Calculated properties

Formula  Symmetry  System  Theory  Remark  Result
otherwise H-covered Si(110)  -  band of the rock of SiH3 bonded to Si (mixed with the rock of SiH3 bonded to Ge; 2 modes per cell) at the reacting site after the step Si2H6(g) → SiH3* + SiH3* (at two bonded surface atoms (bare Si and bare Ge)), 1.3 nm² cell  DFT-PBEsol  not checked against measurements; the product may have lower forms  IR intensity per cell with the field normal to the surface 0.8 km/mol
rhombohedral Pb$_2$ZrTiO$_6$ (lead zirconate titanate 50/50)  R3m  Nb$_{\mathrm{Pb}}$, Wyckoff 3a site, 9-fold coordinated by O, mean neighbour distance 2.77 Å  DD-RSH-CAM  a lower state may be missing; less sure for a partly filled d or f shell; a charge may not be stable  double donor level (+2/+1) above E$_v$ 3.26 eV; double donor level (+2/+1) below E$_c$ 1.16 eV; donor level (+1/0) above E$_v$ 3.29 eV; donor level (+1/0) below E$_c$ 1.12 eV
amorphous oxide with a metal composition of In:Ga:Zn = 1:1:2  -  O atom (bonded to 1 Ga and 3 Zn; 2.60 Å from the defect) at an O vacancy holding one H (charge -1; as H on metal; the missing O was bonded to 2 Ga and 1 Zn; nearest metals Ga at 1.5 Å, Ga at 1.7 Å, Zn at 2.1 Å, Zn at 3.2 Å and Zn at 3.4 Å)  LAK on r²SCAN geometries  such values missed their lab check; a learned potential made the glass; metals trap two of the electrons, and in HSE06 such forms are almost never as stable as charge +1  nuclear quadrupole coupling constant C_Q of ¹⁷O 2.80 MHz
the reaction Si2Cl6* → SiCl2SiCl3* + Cl* on Ni/Si-terminated NiSi(111) precovered with 1.9 (EtCp) per nm²  -  1.54 nm² cell  RPBE//rev-vdW-DF2  the barrier may be too low, as DFT didn't follow the whole path  E$_{TS}$ relative to the gas-phase reactant 1.18 eV
alpha-quartz silicon(IV) oxide  P3$_2$21  F$_{\mathrm{i}}$–S$_{\mathrm{O}}$ pair, charge 0, spin 1/2, about C1 symmetry, nucleus: Si with 3 O at 1.60 to 1.61 Å and 1 S at 2.09 Å, 2.09 Å from the atom with the most spin  DD-PBE0 on HSE06 geometries  -  Voronoi spin population of the atom 0.010 electrons
gaseous WO3  -  name: tungsten trioxide  G0W0@ωB97X-D3(BJ)//ωB97X-D3(BJ)  not checked against measurements  E$_B$ of occupied level 7 (numbered from the HOMO, degenerate levels grouped) 28.9 eV
amorphous oxide of Ga and Zn in the atomic ratio 1:1  -  Ga atom (bonded to 5 O; 3.49 Å from the defect) at interstitial H (charge -1; as H on metal; nearest metals Ga at 1.6 Å, Zn at 2.1 Å, Ga at 2.9 Å, Zn at 3.0 Å and Zn at 3.3 Å)  LAK on r²SCAN geometries  such values missed their lab check; a learned potential made the glass; usually not the lowest form at this charge  C_Q (e²qQ/h) of ⁷¹Ga 20.0 MHz
(2×1)-reconstructed Ge(100) surface with each dimer atom capped by a single Br  -  etch step (*Ge)GeBr3 + HCl(g) → *GeH + GeBr3Cl(g) (HCl breaking the last Ge-Ge back bond; once the site has reacted with 2 Br2), periodic slab with a lateral area of 1.28 nm²  HSE06-D3(BJ)//r²SCAN+rVV10  includes the strain of a crowded layer; its k-points omit Γ, so the gap may be too wide; other bonds change too; the saddle covers only a later part of the step  calculated transition-state bandgap of the thin slab with surface states 1.36 eV
hydrolysis of the Si–Si bond in the SiGe cluster model SiF$_3$-Si(SiH$_3$)$_2$GeH$_3$ in aqueous solution  -  associative pathway in pure water, 3 extra explicit H2O  r²SCAN-D4/SMD//B3LYP-D4  this method missed its lab check; the change with temperature is unreliable  log10 of the pseudo-first-order Eyring rate constant per bond in s⁻¹ at 80 °C in pure water 1.7; log10 of the pseudo-first-order Eyring rate constant per bond in s⁻¹ at 160 °C in pure water 2.3
β-trisilicon tetranitride  P6$_3$/m  Fe$_{\mathrm{i}}$, lowest-energy configuration for each charge state  DFT-r2SCAN  not checked against measurements  Ω$_{rel}$ for q = +2 with E$_F$ at the valence-band maximum 2.2 Å3; ΔV$_{rel}$ (q = +2, E$_F$ = E$_C$) 6.8 Å3
baddeleyite (zirconium(IV) oxide)  -  Nb$_{\mathrm{Zr}}$–N$_{\mathrm{O}}$ pair, charge +1, spin 1/2, on the O site with 3 Zr at a mean 2.09 Å, about C1 symmetry, nucleus: Zr with 6 O at 2.03 to 2.27 Å and 1 N at 2.25 Å, 2.25 Å from the atom with the most spin  r²SCAN on HSE06 geometries  this charge is never the stable one  Voronoi spin population of the atom -0.009 electrons
amorphous oxide of In and Ga in the atomic ratio 1:2  -  O atom (bonded to 2 In and 1 Ga; 2.99 Å from the defect) at an O vacancy holding two H (charge 0; as two H on metals; the missing O was bonded to 2 In and 1 Ga; nearest metals Ga at 1.9 Å, Ga at 2.7 Å, In at 2.9 Å, Ga at 3.2 Å and In at 3.3 Å)  DFT-r2SCAN  such values missed their lab check; a learned potential made the glass  nuclear quadrupole coupling constant C_Q of ¹⁷O 5.43 MHz; asymmetry parameter η of the electric field gradient tensor 0.19
wurtzite AlN  P63mc  Zr on Al's site next to interstitial H, charge 0, Cs symmetry, local vibrational mode: the highest of 3, mainly a stretch of Zr-H  DFT-r2SCAN  -  fraction of the mode's kinetic energy localized on the defect's H atom 0.98; angle between the c axis and the displacement of the defect H atom 75 °
amorphous oxide with a metal composition of In:Ga:Zn = 3:2:1  -  O atom (neighbours Ga at 1.88 Å (which has 4 O), Ga at 1.92 Å (4 O), In at 2.21 Å (5 O), In at 2.38 Å (5 O); 2.46 Å from the defect) at an O vacancy holding one H (charge +1; as H on metal; the missing O was bonded to 1 In, 2 Ga and 1 Zn; nearest metals Ga at 1.9 Å, In at 2.4 Å, Zn at 2.5 Å, Ga at 2.6 Å and Ga at 3.5 Å)  DFT-r2SCAN  such values missed their lab check; a learned potential made the glass  nuclear quadrupole coupling constant C_Q of ¹⁷O -2.95 MHz; asymmetry parameter η of the electric field gradient tensor 0.46
c-diindium trioxide  -  Ti$_{\mathrm{In}}$–Mg$_{\mathrm{In}}$ pair, charge +1, spin 1/2, on the In site with 6 O at a mean 2.18 Å and the In site with 6 O at a mean 2.19 Å, about C1 symmetry, nucleus: Mg with 6 O at 2.07 to 2.48 Å, part of the defect, 2.48 Å from the atom with the most spin  DFT-HSE06  a lower, rearranged state exists  C$_Q$(²⁵Mg) 7.62 MHz; η$_Q$ 0.44; Voronoi spin population of the atom -0.002 electrons
lone Mg adatom on stepped Cu(111) at the B step (triangular microfacet)  -  -  RPBE  the same calculation in r2SCAN+rVV10 missed its lab check on barriers  energy barrier for adatom hops across the upper terrace 0.020 eV; energy barrier for hops parallel to the step, at its lower edge 0.165 eV; E$_{hop}$ for descent over the step (from the upper edge) 0.353 eV; Ehrlich-Schwoebel (ES) barrier, hopping mechanism, as descent saddle minus terrace saddle 0.340 eV; step-descent barrier by exchange, from the upper step edge 0.231 eV; ΔE$_{ES}$ for the exchange mechanism, E$_{TS}$(descent) − E$_{TS}$(terrace) 0.218 eV
amorphous Al$_2$O$_3$ film on amorphous InGaZn$_4$O$_7$  -  O vacancy with added N (charge -1; 0.9 Å into the amorphous InGaZn4O7 from the interface; nearest its centre are N at 0.0 Å, Al at 1.9 Å and Ga at 1.9 Å) in a stack  PBEsol on HSE06 geometries  atoms' shifts narrowly missed their lab check; one small model of the interface  defect-induced initial-state O 1s CLS of a single atom at 2.9 Å from the centre of the defect -0.36 eV; defect-induced initial-state O 1s CLS of a single atom at 3.0 Å from the centre of the defect -0.50 eV; defect-induced ΔE$_B$(O 1s) (initial state, one atom 3.1 Å from the defect center, lower of 2 distinct values there) -0.39 eV; mean defect-induced chemical shift of the oxygen 1s binding energy (initial state, 2 atoms, higher-valued of 2 environments at 3.1 Å from the defect centre) -0.30 eV; defect-induced initial-state O 1s CLS of a single atom at 3.2 Å from the centre of the defect -0.39 eV; defect-induced initial-state O 1s CLS of a single atom at 3.3 Å from the centre of the defect -0.30 eV
SiH$_3$N(CH$_3$)$_2$* ⟶ N(CH$_3$)$_2$* + SiH$_3$* on Co/Si-terminated CoSi(100) with an iPr-amd areal density of 1.3 per nm²  -  1.56 nm² cell, iPr-amd: N,N'-diisopropylacetamidinate  r²SCAN+rVV10//rev-vdW-DF2  the same calculation in rev-vdW-DF2 missed its lab check on clean surfaces' barriers; the program warned about an electronic state; only an estimate, as no saddle converged; the slab's lower magnetic state isn't used; the clean surface's cell may differ in width  change in apparent activation energy relative to the clean surface, both measured from the gas phase 0.98 eV
diamond(111), with one H on each top C atom, after adsorbing 1.1 O per nm²  -  reaction O(g) → O(surface), 0.88 nm² cell  HSE06//r²SCAN+rVV10  r2SCAN+rVV10 missed its lab check on metals  cumulative average reaction energy up to this coverage, starting from zero -4.25 eV
reaction Zr(CH3)(Cp)* → Zr(Cp)* + CH3* on Al-terminated D023-ZrAl3(110)  -  -  optB88-vdW//rev-vdW-DF2  this method puts whole depositions too far uphill  reaction energy for separately adsorbed reactants and products -0.13 eV
bare (111)-oriented aluminum surface  -  ordered monolayer of the sulfonic acid C12H26O3S (R-SO3H → RSO3* + ½ H2, R = dodecyl), packing density 3.63 molecules/nm², 1 per supercell  optB88-vdW on rev-vdW-DF2 geometries  not checked against measurements; a thicker slab binds a little more weakly  average reaction energy per adsorbate (uncoated surface and gas as reference, negative = favourable) -3.62 eV
wurtzite gallium mononitride  -  Fe$_{\mathrm{Ga}}$–Cd$_{\mathrm{Ga}}$ pair, lowest-energy configuration for each charge state  DFT-HSE06  its two charges lie on unlike sites or axes; not checked against measurements  acceptor level (0/-1) above E$_v$ 0.80 eV; pressure coefficient of the (0/-1) charge transition level with respect to the valence band edge 8 meV/GPa; shift per unit pressure of the (0/-1) trap depth measured from the conduction band edge, E$_C$ − E$_T$ 30 meV/GPa
SiH2Cl2 adsorbed on Si-terminated PtSi(011) (axes b < a < c) precovered with 3.8 CH2CHCH2 per nm²  -  1.58 nm² cell  RPBE//rev-vdW-DF2  the same calculation in rev-vdW-DF2 missed its lab check on clean surfaces  adsorbate binding energy (negative = attractive) 0.29 eV; change in adsorbate binding energy from the clean surface (positive = weakened, negative = strengthened) 0.07 eV
formation of IrH(C$_2$H$_5$)I(PF$_3$)$_3$ from IrH(PF$_3$)$_3$ and CH$_3$CH$_2$I by gas-phase oxidative addition  -  -  transition-state theory with Eckart tunneling on PW6B95-D3(BJ)//ωB97X-D3(BJ)  the same calculation in ωB97M-V missed its lab check on rates; may be far slower at low pressure; backside and radical paths weren't searched  log₁₀ of the second-order rate constant (cm³ molecule⁻¹ s⁻¹) in the infinite-pressure limit at 100 °C -25.3; log₁₀ of the second-order rate constant (cm³ molecule⁻¹ s⁻¹) in the infinite-pressure limit at 200 °C -23.4; log₁₀ of the second-order rate constant (cm³ molecule⁻¹ s⁻¹) in the infinite-pressure limit at 300 °C -22.2; log₁₀ of the second-order rate constant (cm³ molecule⁻¹ s⁻¹) in the infinite-pressure limit at 400 °C -21.3